{"compound": "Na4NdPu3S8", "space_group": "R-3m", "method": "DFT (r2SCAN)", "nearest neighbours (Pu–S) [Å]": 2.81, "nearest neighbours (Nd–S) [Å]": 2.84, "nearest neighbours (Na–S) [Å]": 2.93}
{"compound": "Pd2In", "space_group": "C2/m", "method": "DFT (r2SCAN)", "nearest neighbours (Pd–In) [Å]": 2.73, "nearest neighbours (Pd–Pd) [Å]": 2.80}
{"compound": "CrNiIr2", "space_group": "P4/mmm", "method": "DFT (r2SCAN)", "nearest neighbours (Cr–Ir) [Å]": 2.62, "nearest neighbours (Ni–Ir) [Å]": 2.62}
{"compound": "Sc3CoP2", "space_group": "Pnma", "method": "DFT (r2SCAN)", "nearest neighbours (Co–P) [Å]": 2.26, "nearest neighbours (Sc–Co) [Å]": 2.53}
{"compound": "Cs3Ba2NpO6", "space_group": "C2/m", "method": "DFT (r2SCAN)", "nearest neighbours (Np–O) [Å]": 2.15, "nearest neighbours (Ba–O) [Å]": 2.70, "nearest neighbours (Cs–O) [Å]": 2.99}
{"compound": "FeCu5", "space_group": "Amm2", "method": "DFT (r2SCAN)", "nearest neighbours (Cu–Cu) [Å]": 2.49, "nearest neighbours (Fe–Fe) [Å]": 2.49}
{"compound": "Li2TlGaO4", "space_group": "I-42m", "method": "DFT (r2SCAN)", "nearest neighbours (Ga–O) [Å]": 1.85, "nearest neighbours (Li–O) [Å]": 1.97, "nearest neighbours (Tl–O) [Å]": 2.16}
{"compound": "TbAgPb", "space_group": "P6_3mc", "method": "DFT (r2SCAN)", "nearest neighbours (Ag–Pb) [Å]": 2.86, "nearest neighbours (Tb–Ag) [Å]": 3.08}
{"compound": "UTiF7", "space_group": "P2_1", "method": "r2SCAN+U", "nearest neighbours (Ti–F) [Å]": 1.91, "nearest neighbours (U–F) [Å]": 2.21}
{"compound": "NaPdF6", "space_group": "R-3", "method": "DFT (r2SCAN)", "nearest neighbours (Pd–F) [Å]": 1.88, "nearest neighbours (Na–F) [Å]": 2.29}
{"compound": "CuZnSi2O6", "space_group": "C2/c", "method": "r2SCAN+U", "nearest neighbours (Si–O) [Å]": 1.61, "nearest neighbours (Zn–O) [Å]": 1.90, "nearest neighbours (Cu–O) [Å]": 1.91}
{"compound": "Ti3NiGa2N", "space_group": "Fd-3m", "method": "DFT (r2SCAN)", "nearest neighbours (Ti–N) [Å]": 2.11, "nearest neighbours (Ni–Ga) [Å]": 2.44}
{"compound": "CaAgAu2Al2", "space_group": "P-3m1", "method": "DFT (r2SCAN)", "nearest neighbours (Au–Al) [Å]": 2.57, "nearest neighbours (Ag–Al) [Å]": 2.83, "nearest neighbours (Ca–Au) [Å]": 3.23}
{"compound": "Pd3Pt4Cu2", "space_group": "C2/m", "method": "DFT (r2SCAN)", "nearest neighbours (Pd–Pd) [Å]": 2.70, "nearest neighbours (Pt–Pt) [Å]": 2.70, "nearest neighbours (Pd–Cu) [Å]": 2.71}
{"compound": "PdAlCr4S8", "space_group": "I-4m2", "method": "DFT (r2SCAN)", "nearest neighbours (Al–S) [Å]": 2.30, "nearest neighbours (Cr–S) [Å]": 2.34, "nearest neighbours (Pd–S) [Å]": 2.34}
{"compound": "FeNiRhCu", "space_group": "F-43m", "method": "DFT (r2SCAN)", "nearest neighbours (Fe–Ni) [Å]": 2.51, "nearest neighbours (Fe–Rh) [Å]": 2.51, "nearest neighbours (Ni–Cu) [Å]": 2.51}